DFT results

[HSE12s] Cd2HgTe3 (space group C2, #5), neutral Va_Te (4-fold site), 24-atom cell: theoretical largest gap near E_F = 0.613 eV, theoretical HOMO-LUMO gap = 0.613 eV
[r²SCAN] Al2Cu3Y (space group Cmcm, #63), neutral Y_Al, 24-atom cell: mean outward displacement of first-shell atoms from the defect site = 0.208 Å, maximum host-atom displacement Δr_max = 0.542 Å
[PET-MAD-S 1.6 (machine-learned potential)] S2SeTe5V2W2 (space group Cm, #8) (remark: doubtful: it includes the strain energy of another functional's geometry): formation energy from the elements = -0.48 eV atom⁻¹
[r2SCAN+rVV10] Ge3Nb3Sc2 (space group Amm2, #38), Sb_Ge (site 2 of 4), 1 in 12: average DOS within approximately ±0.4 eV of the Fermi level = 0.501 states/eV per atom